DFT results

When half-Heusler ZrNiGe is calculated with the RPA on two polymorphs (on r2SCAN's orbitals), the energy above the other polymorph in the random phase approximation is 15 meV per atom.

We ran r²SCAN on monoclinic NiPd2Te4 (space group #12) and found that its computed bandgap energy is 0.00 eV.